Relaxed structures from a DFT study of a Si dangling bond (backed by two Si and one Ge) near the interface of HfO2/SiO2 on Si0.75Ge0.25(001) strained to Si

They can include metastable forms and reference structures, such as a clean host or a free molecule. Learned potentials proposed many of the starting structures, and made any amorphous part.

A reaction's end (FGe22H5Hf33O130Si100), relaxed in r2SCAN:
291
Lattice="10.8885 0 0 0 10.8885 0 1.0626 -0.3853 38.1647" pbc="T T T"
O 2.844 2.766 0.088
O 8.313 8.136 0.134
Si 4.051 3.863 0.227
Si 9.479 9.271 0.203
Si 1.596 1.749 0.333
Si 2.001 7.059 0.297
Si 4.072 9.391 0.284
Si 7.207 6.981 0.405
Si 7.506 1.803 0.491
Si 9.146 3.573 0.489
Ge 2.83 0.058 1.546
Si 0.247 8.139 1.502
Si 8.519 0.052 1.639
Si 5.68 2.775 1.612
Si 3.074 5.507 1.642
Ge 5.591 8.182 1.634
Ge 8.306 5.391 1.737
Ge 0.069 2.755 1.769
Si 4.297 1.377 2.941
Ge 1.56 4.213 2.999
Si 9.811 6.791 2.965
Si 1.522 9.522 2.973
Ge 7.023 9.616 2.972
Si 6.918 4.092 3.138
Si 4.338 6.808 3.113
Si 9.769 1.294 3.179
Ge 8.405 8.162 4.35
Si 5.617 0.044 4.377
Ge 2.935 2.738 4.359
Si 8.348 2.715 4.431
Si 0.205 5.509 4.437
Si 2.914 8.2 4.373
Si 0.261 -0.044 4.472
Si 5.653 5.474 4.517
Si 1.591 1.369 5.805
Si 6.979 1.37 5.758
Si 4.26 4.107 5.788
Si 9.737 4.097 5.781
Si 7.044 6.832 5.825
Si 1.568 6.854 5.76
Si 4.288 9.55 5.77
Si 9.743 9.521 5.777
Ge 8.359 0.005 7.14
Ge 5.614 2.721 7.149
Si 2.969 0.044 7.167
Si 0.212 2.733 7.161
Ge 2.908 5.482 7.165
Si 8.412 5.474 7.172
Ge 11.07 8.149 7.174
Si 5.659 8.197 7.167
Si 9.74 1.372 8.529
Ge 7.002 4.125 8.545
Si 4.319 6.822 8.547
Ge 1.572 9.568 8.543
Si 4.296 1.372 8.587
Si 1.545 4.104 8.552
Si 9.724 6.799 8.603
Si 7.01 9.537 8.564
Si 5.692 0.03 9.936
Si 11.041 0.003 9.913
Si 2.952 2.792 9.904
Si 8.36 8.184 9.948
Ge 8.361 2.702 9.951
Si 11.095 5.446 9.953
Si 5.635 5.475 9.95
Ge 2.962 8.175 9.957
Si 1.556 1.397 11.138
Si 9.7 4.115 11.292
Si 1.562 6.804 11.329
Si 6.985 6.835 11.302
Si 4.372 9.563 11.289
Si 7.004 1.344 11.399
Si 4.313 4.114 11.357
Si 9.697 9.544 11.352
Ge 2.957 0.1 12.516
Ge 11.057 2.659 12.549
Si 2.976 5.527 12.703
Ge 8.331 5.472 12.706
Si 11.091 8.175 12.682
Si 8.34 -0.026 12.799
Si 5.666 2.736 12.764
Ge 5.674 8.199 12.762
Ge 1.566 4.066 13.889
Si 1.641 9.585 13.88
Si 4.293 1.335 14.075
Si 9.774 1.313 14.067
Si 9.747 6.842 14.086
Si 6.985 4.095 14.178
Si 4.233 6.898 14.189
Ge 7.048 9.526 14.363
Si 2.642 2.497 15.238
Si 10.924 5.205 15.24
Si 0.547 0.168 15.306
Si 8.719 2.956 15.33
Si 3.244 8.746 15.355
Si 5.046 10.402 15.384
Si 5.837 5.755 15.46
Si 8.258 7.825 15.634
O 1.573 1.366 15.745
O 9.822 4.094 15.803
O 7.059 6.752 15.895
H 0.805 5.814 16.345
O 3.064 3.302 16.582
O 8.199 2.169 16.667
O 11.19 10.24 16.713
O 2.478 8.645 16.837
F 5.269 -0.046 16.921
O 5.105 5.424 16.882
O 8.902 8.069 17.129
Si 1.276 9.36 17.691
O 6.483 3.547 17.995
Si 2.595 3.369 18.129
Si 7.866 2.715 18.155
O 1.073 3.971 18.243
O 10.044 5.908 18.165
Si 5.318 4.632 18.269
Si 9.789 7.494 18.371
O 11.22 8.248 18.391
O 9.228 3.474 18.646
O 2.684 1.891 18.747
O 3.834 4.204 18.795
Si 10.507 4.487 18.817
O 1.962 10.258 18.848
O 7.453 1.533 19.147
H 5.11 8.478 19.267
O 5.958 5.536 19.453
H 5.016 7.769 19.51
Si 2.071 0.75 19.694
O 9 7.733 19.795
O 0.572 1.276 20.059
O 6.68 10.104 20.155
Si 7.537 0.574 20.43
O 10.723 4.727 20.389
O 9.13 0.271 20.61
O 2.933 0.558 21.041
Si 6.38 5.162 20.977
Si 10.397 1.034 21.227
O 7.825 4.513 21.252
Si 9.178 7.983 21.393
Hf 5.975 8.79 21.427
O 5.272 4.131 21.598
O 6.357 6.64 21.669
O 7.077 1.238 21.819
O 3.256 5.75 21.828
O 10.343 8.947 21.766
Hf 9.714 4.458 22.001
O 10.038 2.414 22.077
O 4.147 8.225 22.121
O 9.306 6.571 22.242
O 7.824 8.553 22.198
O 2.834 3.13 22.327
O 1.543 7.686 22.313
Si 3.878 4.347 22.356
O 11.049 0.273 22.503
Si 3.001 7.165 22.556
O 5.388 10.269 22.721
Hf 3.137 1.017 22.958
O 11.289 4.813 23.313
Hf 0.683 9.221 23.294
Hf 7.562 6.623 23.494
O 2.57 9.945 23.459
Hf 6.565 0.836 23.692
O 4.89 1.947 23.744
O 1.584 1.803 23.908
O 3.831 4.58 24.014
O 6.461 4.989 23.983
Hf 10.428 1.525 24.129
O 8.852 4.848 24.112
O 8.404 1.964 24.177
O 3.325 7.173 24.227
O 5.871 7.586 24.228
Hf 1.836 3.816 24.342
Hf 4.44 9.168 24.27
O 11.451 7.811 24.825
Hf 10.417 6.018 24.901
O 8.715 7.433 24.95
O 10.626 10.582 24.897
O 6.212 10.127 25.044
O 3.708 0.327 25.217
Hf 7.496 3.588 25.176
Hf 5.03 5.898 25.156
O 10.988 3.062 25.424
O 1.365 5.463 25.64
O 6.569 1.652 25.705
Hf 4.531 2.181 25.883
O 2.707 2.998 26.068
O 5.58 3.991 26.096
Hf 2.148 7.3 26.174
O 3.704 8.758 26.18
O 6.692 6.248 26.494
O 3.75 6.003 26.679
O 8.592 9.749 26.684
O 9.773 5.975 26.774
Hf 6.807 -0.265 26.91
Hf 8.286 7.566 26.946
O 1.445 0.757 27.009
O 1.27 9.1 27.031
Hf 10.511 10.399 26.952
O 7.986 3.735 27.07
Hf 3.011 10.454 27.057
O 9.915 1.432 27.192
Hf 0.931 2.697 27.321
O 4.682 0.869 27.514
O 6.481 8.798 27.717
Hf 6.501 4.893 28.059
O 1.937 6.886 28.239
O 9.963 7.925 28.182
O 7.256 1.11 28.349
O 10.379 3.892 28.365
Hf 8.867 2.472 28.537
O 2.23 3.773 28.486
O 4.895 3.646 28.62
Hf 3.369 5.453 28.659
O 8.013 6.151 28.717
Hf 9.944 5.834 28.913
O 5.216 6.368 29.015
O 2.763 9.701 29.023
O 10.609 10.315 29.036
Hf 0.825 8.492 29.138
Hf 5.588 1.855 29.364
O 0.915 1.847 29.51
Hf 5.756 8.309 29.549
O 7.29 3.445 29.566
O 5.399 10.465 29.824
O 3.719 1.486 30.059
O 11.057 6.918 30.277
O 9.267 1.858 30.434
Hf 2.348 2.948 30.363
O 2.895 5.092 30.547
O 7.373 8.19 30.527
Hf 10.89 0.47 30.745
Hf 3.592 10.34 30.678
O 9.528 4.644 30.898
O 4.391 8.448 31.048
O 0.915 9.341 31.047
O 5.842 2.481 31.4
Hf 7.919 3.221 31.554
O 1.938 0.836 31.764
O 1.045 3.666 31.816
Si 10.566 4.483 32.117
Si 7.701 8.386 32.096
O 3.492 3.359 32.234
O 7.063 4.907 32.23
Hf 11.154 7.848 32.299
O 9.872 0.071 32.438
O 2.382 7.191 32.421
O 9.161 7.824 32.364
O 7.452 9.932 32.473
Hf 2.503 5.162 32.62
Si 4.824 2.579 32.674
O 7.798 1.686 32.792
O 11.223 5.793 32.784
O 6.489 7.57 32.91
O 3.202 9.817 32.861
O 4.253 1.097 33.05
Si 8.399 0.225 33.082
O 4.713 5.922 33.099
Hf 4.044 7.93 33.117
Si 2.74 0.455 33.151
O 9.744 3.566 33.216
Si 6.363 5.917 33.244
O 5.433 3.301 34.006
O 11.19 8.702 34.091
O 1.916 0.762 34.469
O 2.427 5.169 34.584
O 8.254 0.043 34.707
O 7.176 5.82 34.658
Si 9.967 3.415 34.877
O 3.406 7.585 34.977
O 11.496 2.867 35.214
O 8.777 2.487 35.419
O 9.628 4.895 35.419
O 9.25 7.451 35.399
O 3.478 2.527 35.486
Si 5.105 2.78 35.533
Si 10.75 8.119 35.522
Si 1.946 1.946 35.587
Si 8.479 6.042 35.614
Si 2.429 6.423 35.602
Si 7.795 1.219 35.714
O 6.182 1.546 35.67
O 11.811 6.955 35.886
O 5.441 3.776 36.784
O 10.81 9.196 36.77
O 1.851 1.259 37.052
O 2.841 5.852 37.072
O 7.866 5.969 37.118
O 8.117 0.755 37.22
H 5.788 9.579 37.243
H 10.71 3.626 37.339
O 4.02 7.908 37.974

A reaction's end (FGe22H5Hf33O130Si100), relaxed in HSE06:
291
Lattice="10.8885 0 0 0 10.8885 0 1.0626 -0.3853 38.1647" pbc="T T T"
O 2.857 2.751 0.114
Si 4.059 3.849 0.239
O 8.33 8.126 0.162
Si 9.491 9.261 0.215
Si 1.609 1.735 0.346
Si 2.015 7.061 0.302
Si 4.086 9.387 0.297
Si 7.218 6.977 0.418
Si 7.51 1.793 0.509
Si 9.147 3.556 0.511
Si 0.262 8.135 1.513
Ge 2.844 0.05 1.564
Si 8.531 0.043 1.647
Si 5.69 2.77 1.629
Si 3.085 5.503 1.643
Ge 5.602 8.176 1.648
Ge 0.079 2.745 1.78
Ge 8.316 5.382 1.75
Si 4.313 1.369 2.954
Ge 1.574 4.208 3.002
Si 9.829 6.783 2.97
Si 1.535 9.513 2.987
Ge 7.037 9.609 2.982
Si 4.351 6.795 3.122
Si 9.782 1.281 3.188
Si 6.93 4.084 3.151
Si 5.633 0.037 4.385
Ge 2.949 2.734 4.363
Si 8.365 2.707 4.435
Si 0.22 5.502 4.442
Si 2.931 8.192 4.378
Ge 8.424 8.153 4.354
Si 5.668 5.468 4.527
Si 0.277 10.836 4.483
Si 1.61 1.364 5.81
Si 6.997 1.362 5.76
Si 4.277 4.1 5.792
Si 9.756 4.089 5.784
Si 1.587 6.846 5.76
Si 7.064 6.826 5.831
Si 4.307 9.542 5.774
Si 9.761 9.511 5.782
Ge 8.378 -0.002 7.142
Ge 5.634 2.713 7.148
Si 2.991 0.04 7.167
Si 0.233 2.729 7.163
Ge 2.926 5.477 7.168
Si 8.435 5.468 7.173
Ge 0.204 8.141 7.175
Si 5.681 8.192 7.17
Si 9.763 1.365 8.527
Ge 7.025 4.115 8.54
Si 4.343 6.816 8.546
Ge 1.595 9.565 8.541
Si 4.318 1.365 8.591
Si 1.566 4.098 8.555
Si 9.75 6.79 8.604
Si 7.032 9.53 8.569
Si 5.717 0.026 9.939
Si 11.063 -0.003 9.909
Ge 8.386 2.695 9.949
Si 2.974 2.787 9.903
Si 5.659 5.465 9.94
Si 8.39 8.178 9.942
Si 11.122 5.441 9.956
Ge 2.991 8.176 9.953
Si 1.579 1.387 11.131
Si 9.729 4.104 11.288
Si 1.591 6.807 11.324
Si 7.014 6.823 11.28
Si 4.398 9.561 11.292
Si 7.033 1.339 11.401
Si 4.341 4.109 11.352
Si 9.725 9.539 11.35
Ge 2.981 0.102 12.518
Ge 11.084 2.645 12.547
Si 3.016 5.539 12.689
Ge 8.357 5.468 12.689
Ge 5.719 8.189 12.739
Si 11.123 8.176 12.68
Si 8.371 -0.032 12.798
Si 5.693 2.731 12.76
Ge 1.598 4.079 13.859
Si 1.672 9.581 13.89
Si 4.323 1.33 14.072
Si 9.803 1.299 14.076
Si 9.769 6.841 14.069
Si 7.015 4.097 14.164
Si 4.285 6.902 14.174
Ge 7.07 9.511 14.345
Si 2.679 2.518 15.209
Si 10.948 5.203 15.213
Si 0.597 0.176 15.319
Si 8.744 2.956 15.315
Si 3.309 8.752 15.335
Si 5.09 10.41 15.387
Si 5.88 5.759 15.455
Si 8.292 7.824 15.627
O 1.605 1.395 15.698
O 9.849 4.093 15.768
O 7.105 6.744 15.907
H 0.825 5.801 16.325
O 3.066 3.308 16.57
O 8.223 2.187 16.659
H 5.323 -0.056 16.798
O 2.538 8.619 16.82
O 11.322 10.31 16.782
O 5.125 5.414 16.858
O 8.978 8.087 17.102
Si 1.371 9.347 17.69
O 6.499 3.554 17.98
Si 7.891 2.743 18.142
Si 2.606 3.362 18.115
O 10.12 5.946 18.162
O 1.097 3.972 18.269
Si 5.331 4.635 18.251
Si 9.844 7.526 18.364
O 11.279 8.288 18.404
O 9.243 3.524 18.616
O 2.679 1.864 18.708
O 3.856 4.174 18.776
Si 10.531 4.515 18.819
O 2.195 10.162 18.888
O 7.497 1.566 19.142
O 5.954 5.538 19.435
H 3.516 9.352 19.364
F 4.32 8.838 19.572
Si 2.128 0.735 19.698
O 9.05 7.773 19.772
O 0.593 1.142 20.011
O 6.69 10.139 20.111
Si 7.551 0.585 20.412
O 10.702 4.74 20.393
O 9.14 0.271 20.597
O 2.984 0.573 21.037
Si 6.324 5.175 20.971
Si 10.415 1.015 21.204
O 7.77 4.537 21.274
Hf 5.855 8.816 21.304
Si 9.12 7.997 21.382
O 5.215 4.141 21.579
O 6.254 6.647 21.659
O 7.083 1.24 21.801
O 3.199 5.755 21.853
O 10.25 8.959 21.858
O 10.059 2.412 22.023
Hf 9.67 4.464 21.995
O 7.719 8.53 22.099
O 9.249 6.576 22.211
O 4.126 8.218 22.223
O 2.796 3.137 22.333
O 1.519 7.717 22.308
Si 3.836 4.353 22.36
O 11.073 0.283 22.489
Si 2.957 7.164 22.591
O 5.383 10.251 22.683
Hf 3.106 1.023 22.983
O 11.238 4.811 23.315
Hf 0.655 9.233 23.315
Hf 7.498 6.634 23.457
O 2.549 9.958 23.461
Hf 6.545 0.834 23.66
O 4.862 1.931 23.725
O 1.557 1.824 23.914
O 3.805 4.572 24.017
O 6.43 4.994 23.988
Hf 10.411 1.543 24.105
O 8.814 4.853 24.089
O 8.385 1.984 24.151
O 3.272 7.153 24.255
O 5.836 7.566 24.274
Hf 4.435 9.153 24.251
Hf 1.801 3.833 24.354
O 11.413 7.817 24.831
Hf 10.369 6.028 24.89
O 8.664 7.419 24.929
O 10.597 10.61 24.889
O 6.189 10.138 25.022
O 3.675 0.346 25.213
Hf 7.47 3.596 25.172
Hf 5.002 5.885 25.176
O 10.961 3.056 25.426
O 1.317 5.472 25.635
O 6.546 1.658 25.669
Hf 4.506 2.179 25.868
O 2.682 3.003 26.066
O 5.556 3.987 26.1
Hf 2.117 7.302 26.176
O 3.665 8.77 26.162
O 6.661 6.241 26.514
O 3.712 6.005 26.689
O 8.574 9.75 26.671
O 9.727 5.98 26.763
Hf 6.79 -0.257 26.891
Hf 8.256 7.561 26.935
Hf 10.492 10.412 26.949
O 1.423 0.758 27.012
O 1.244 9.107 27.032
O 7.951 3.731 27.073
Hf 2.988 10.456 27.054
O 9.9 1.439 27.208
Hf 0.907 2.697 27.326
O 4.665 0.876 27.498
O 6.466 8.814 27.714
Hf 6.482 4.896 28.074
O 1.911 6.889 28.241
O 9.943 7.914 28.173
O 7.229 1.117 28.33
O 10.352 3.898 28.363
Hf 8.841 2.478 28.538
O 2.207 3.774 28.492
O 4.878 3.658 28.641
Hf 3.347 5.457 28.666
O 7.992 6.155 28.723
Hf 9.922 5.844 28.905
O 5.188 6.381 29.018
O 2.745 9.703 29.021
O 10.589 10.311 29.029
Hf 11.688 8.494 29.132
Hf 5.569 1.853 29.365
O 0.898 1.85 29.523
Hf 5.745 8.322 29.549
O 7.271 3.44 29.575
O 5.374 10.47 29.814
O 3.703 1.487 30.059
O 11.028 6.924 30.273
O 9.239 1.846 30.428
Hf 2.334 2.952 30.368
O 2.869 5.086 30.55
O 7.357 8.215 30.535
Hf 10.867 0.467 30.741
Hf 3.572 10.345 30.677
O 9.522 4.62 30.925
O 0.889 9.34 31.04
O 4.386 8.464 31.053
O 5.836 2.465 31.409
Hf 7.908 3.215 31.561
O 1.925 0.826 31.767
O 1.046 3.661 31.834
Si 10.566 4.47 32.136
Si 7.697 8.395 32.1
O 3.496 3.366 32.228
O 7.058 4.898 32.253
Hf 11.145 7.843 32.298
O 9.864 0.076 32.44
O 2.382 7.19 32.423
O 9.156 7.833 32.358
O 7.449 9.935 32.495
Hf 2.499 5.164 32.625
Si 4.813 2.574 32.678
O 7.804 1.688 32.806
O 11.225 5.79 32.776
O 6.494 7.57 32.912
O 3.194 9.819 32.86
O 4.233 1.098 33.05
Si 8.4 0.228 33.094
O 4.722 5.934 33.112
Hf 4.042 7.933 33.117
Si 2.726 0.452 33.153
O 9.766 3.562 33.25
Si 6.369 5.923 33.256
O 5.419 3.284 34.015
O 11.179 8.688 34.096
O 1.911 0.764 34.474
O 2.431 5.183 34.587
O 8.262 0.045 34.718
O 7.183 5.831 34.668
Si 9.98 3.409 34.905
O 3.412 7.595 34.978
O 11.505 2.861 35.252
O 8.794 2.476 35.442
O 9.623 4.884 35.447
O 9.261 7.44 35.417
O 3.483 2.507 35.506
Si 5.107 2.763 35.542
Si 10.756 8.114 35.531
Si 1.952 1.931 35.606
Si 8.483 6.039 35.63
Si 2.441 6.434 35.604
Si 7.805 1.216 35.729
O 6.194 1.541 35.675
O 11.825 6.962 35.896
O 5.444 3.753 36.797
O 10.814 9.185 36.783
O 1.871 1.235 37.065
O 2.854 5.866 37.075
O 7.868 5.975 37.131
O 8.115 0.757 37.237
H 5.803 9.578 37.259
H 10.703 3.606 37.357
O 4.031 7.911 37.989

A reaction's end (FGe22H5Hf33O130Si100), relaxed in HSE06:
291
Lattice="10.8885 0 0 0 10.8885 0 1.0626 -0.3853 38.1647" pbc="T T T"
O 2.846 2.754 0.113
Si 4.049 3.85 0.242
O 8.315 8.131 0.161
Si 9.48 9.262 0.217
Si 1.6 1.737 0.347
Si 2.002 7.059 0.303
Si 4.07 9.388 0.296
Si 7.207 6.979 0.418
Si 7.499 1.794 0.51
Si 9.135 3.559 0.511
Si 0.248 8.132 1.513
Si 8.517 0.043 1.647
Ge 2.83 0.05 1.564
Si 5.677 2.768 1.629
Si 3.071 5.502 1.645
Ge 5.587 8.176 1.645
Ge 0.065 2.745 1.778
Ge 8.302 5.383 1.751
Si 4.297 1.369 2.954
Ge 1.557 4.209 3.002
Si 9.813 6.784 2.971
Si 1.519 9.514 2.984
Ge 7.02 9.61 2.98
Si 6.913 4.085 3.15
Si 4.334 6.797 3.121
Si 9.765 1.283 3.187
Si 5.615 0.037 4.384
Ge 2.93 2.733 4.362
Si 8.347 2.707 4.433
Si 0.202 5.501 4.442
Si 2.912 8.193 4.377
Ge 8.403 8.153 4.352
Si 5.649 5.467 4.525
Si 0.259 10.836 4.48
Si 1.588 1.363 5.807
Si 6.976 1.364 5.759
Si 4.256 4.101 5.79
Si 9.735 4.09 5.782
Si 1.566 6.848 5.759
Si 7.042 6.826 5.828
Si 4.286 9.543 5.772
Si 9.74 9.513 5.779
Ge 8.357 -0.001 7.138
Ge 5.611 2.715 7.147
Si 2.968 0.039 7.165
Si 0.209 2.728 7.159
Ge 2.904 5.477 7.164
Si 8.411 5.468 7.171
Ge 11.067 8.142 7.173
Si 5.657 8.191 7.166
Si 9.739 1.367 8.525
Si 1.541 4.098 8.549
Ge 6.999 4.119 8.541
Si 4.318 6.816 8.543
Ge 1.57 9.564 8.539
Si 4.292 1.365 8.586
Si 9.722 6.792 8.601
Si 7.007 9.531 8.561
Si 5.691 0.024 9.93
Si 11.037 -0.002 9.906
Ge 8.358 2.695 9.946
Si 2.948 2.788 9.896
Si 11.094 5.44 9.947
Si 5.631 5.47 9.942
Si 8.358 8.179 9.939
Ge 2.962 8.171 9.951
Si 1.552 1.392 11.125
Si 4.31 4.111 11.347
Si 9.699 4.111 11.282
Si 1.56 6.8 11.321
Si 6.98 6.832 11.287
Si 9.695 9.539 11.341
Si 4.372 9.559 11.281
Si 7 1.337 11.393
Ge 2.956 0.098 12.501
Ge 11.054 2.652 12.537
Si 5.661 2.732 12.75
Si 2.978 5.527 12.691
Ge 8.327 5.471 12.689
Si 11.088 8.171 12.668
Si 8.339 -0.032 12.786
Ge 5.674 8.193 12.751
Ge 1.566 4.065 13.87
Si 1.638 9.58 13.861
Si 4.289 1.333 14.061
Si 9.768 1.307 14.055
Si 9.742 6.841 14.069
Si 6.982 4.094 14.156
Si 4.234 6.895 14.179
Ge 7.05 9.518 14.347
Si 2.638 2.495 15.222
Si 10.915 5.2 15.215
Si 0.547 0.166 15.284
Si 8.709 2.953 15.309
Si 3.244 8.746 15.332
Si 5.842 5.75 15.447
Si 5.046 10.396 15.358
Si 8.259 7.82 15.624
O 1.569 1.364 15.712
O 9.81 4.092 15.765
O 7.062 6.747 15.875
H 0.784 5.803 16.329
O 8.188 2.18 16.65
O 3.05 3.294 16.57
O 11.199 10.243 16.693
O 2.486 8.655 16.816
F 5.272 -0.062 16.895
O 5.123 5.408 16.869
O 8.905 8.062 17.117
Si 1.284 9.367 17.67
O 6.485 3.539 18.01
Si 7.872 2.715 18.143
Si 2.59 3.373 18.116
O 1.077 3.986 18.238
O 10.057 5.917 18.165
Si 5.323 4.628 18.262
Si 9.799 7.501 18.36
O 11.228 8.255 18.364
O 9.231 3.485 18.617
O 2.667 1.9 18.741
O 3.835 4.201 18.773
Si 10.509 4.492 18.808
O 1.965 10.264 18.829
O 7.482 1.528 19.135
H 5.112 8.527 19.228
O 5.95 5.534 19.448
H 4.946 7.831 19.479
Si 2.064 0.752 19.682
O 9.025 7.748 19.787
O 0.562 1.259 20.053
O 6.678 10.107 20.144
Si 7.538 0.572 20.421
O 10.709 4.713 20.382
O 9.126 0.265 20.62
O 2.926 0.57 21.027
Si 6.368 5.166 20.972
Si 10.394 1.029 21.226
O 7.81 4.52 21.258
Si 9.18 7.98 21.388
Hf 5.971 8.79 21.412
O 5.259 4.145 21.598
O 6.345 6.642 21.663
O 7.069 1.237 21.806
O 3.246 5.761 21.838
O 10.333 8.94 21.797
Hf 9.703 4.457 21.997
O 10.037 2.409 22.072
O 4.152 8.228 22.12
O 9.298 6.565 22.228
O 7.818 8.54 22.178
O 2.831 3.145 22.334
O 1.551 7.703 22.317
Si 3.871 4.361 22.362
O 11.048 0.274 22.502
Si 3.003 7.178 22.561
O 5.408 10.255 22.722
Hf 3.122 1.027 22.943
O 11.269 4.807 23.316
Hf 0.688 9.23 23.301
Hf 7.555 6.625 23.485
O 2.58 9.957 23.453
Hf 6.564 0.841 23.68
O 4.876 1.931 23.734
O 1.577 1.817 23.894
O 3.828 4.589 24.016
O 6.458 4.996 23.992
Hf 10.428 1.536 24.121
O 8.843 4.855 24.107
O 8.399 1.973 24.173
O 3.327 7.186 24.229
O 5.869 7.585 24.233
Hf 1.83 3.825 24.346
Hf 4.444 9.175 24.271
O 11.449 7.819 24.828
Hf 10.41 6.025 24.896
O 8.71 7.426 24.944
O 10.63 10.601 24.899
O 6.211 10.141 25.047
O 3.701 0.329 25.23
Hf 7.49 3.596 25.181
Hf 5.03 5.9 25.165
O 10.992 3.058 25.426
O 1.359 5.474 25.628
O 6.56 1.665 25.686
Hf 4.524 2.177 25.869
O 2.702 3.001 26.062
O 5.575 3.994 26.101
Hf 2.146 7.306 26.176
O 3.696 8.766 26.179
O 6.688 6.252 26.503
O 3.743 6.013 26.681
O 8.599 9.752 26.683
O 9.769 5.984 26.771
Hf 6.815 -0.258 26.909
Hf 8.289 7.566 26.945
O 1.448 0.761 27.021
O 1.271 9.108 27.038
Hf 10.518 10.414 26.954
O 7.975 3.738 27.077
Hf 3.012 10.457 27.067
O 9.921 1.442 27.207
Hf 0.929 2.699 27.326
O 4.683 0.885 27.511
O 6.493 8.812 27.724
Hf 6.502 4.902 28.068
O 1.933 6.889 28.236
O 9.966 7.919 28.184
O 7.251 1.123 28.341
O 10.376 3.899 28.367
Hf 8.863 2.481 28.543
O 2.231 3.772 28.489
O 4.899 3.666 28.64
Hf 3.369 5.456 28.661
O 8.016 6.158 28.717
Hf 9.947 5.844 28.91
O 5.209 6.384 29.016
O 2.765 9.702 29.034
O 10.613 10.313 29.034
Hf 0.824 8.495 29.139
Hf 5.587 1.863 29.365
O 0.914 1.853 29.526
O 7.29 3.446 29.575
Hf 5.762 8.322 29.555
O 5.395 10.471 29.816
O 3.722 1.492 30.064
O 11.054 6.923 30.277
O 9.258 1.851 30.432
Hf 2.35 2.955 30.368
O 2.886 5.09 30.545
O 7.373 8.207 30.539
Hf 10.885 0.469 30.746
Hf 3.598 10.35 30.685
O 9.537 4.627 30.923
O 0.9 9.341 31.047
O 4.406 8.468 31.061
O 5.85 2.474 31.411
Hf 7.923 3.22 31.563
O 1.941 0.828 31.768
O 1.06 3.667 31.832
Si 10.579 4.475 32.136
Si 7.711 8.394 32.104
O 3.507 3.37 32.228
O 7.07 4.903 32.252
Hf 11.158 7.846 32.304
O 9.877 0.079 32.443
O 2.395 7.195 32.426
O 9.169 7.831 32.362
O 7.463 9.936 32.492
Hf 2.513 5.169 32.623
Si 4.826 2.58 32.678
O 7.814 1.69 32.803
O 11.238 5.793 32.779
O 6.506 7.573 32.918
O 3.21 9.823 32.866
O 4.246 1.103 33.048
Si 8.41 0.23 33.093
O 4.732 5.936 33.11
Hf 4.054 7.936 33.124
Si 2.74 0.456 33.156
O 9.774 3.565 33.246
Si 6.379 5.924 33.256
O 5.425 3.291 34.017
O 11.186 8.693 34.1
O 1.918 0.766 34.472
O 2.44 5.184 34.585
O 8.266 0.047 34.717
O 7.188 5.829 34.669
Si 9.984 3.411 34.903
O 3.42 7.593 34.982
O 11.509 2.863 35.249
O 8.798 2.477 35.437
O 9.628 4.885 35.446
O 9.265 7.44 35.417
O 3.486 2.509 35.504
Si 5.11 2.767 35.543
Si 10.759 8.115 35.533
Si 1.955 1.934 35.604
Si 8.487 6.039 35.631
Si 2.445 6.433 35.605
Si 7.807 1.218 35.726
O 6.197 1.544 35.672
O 11.83 6.963 35.893
O 5.442 3.754 36.801
O 10.812 9.184 36.787
O 1.868 1.236 37.062
O 2.85 5.861 37.075
O 7.868 5.974 37.129
O 8.114 0.76 37.234
H 5.786 9.578 37.257
H 10.69 3.608 37.357
O 4.014 7.913 37.99
